monoclinic yttrium orthoniobate (space group P2/c) was studied in r²SCAN (remark: doubtful: it includes the strain energy of another functional's geometry), where its formation energy equals -3.5 eV per atom.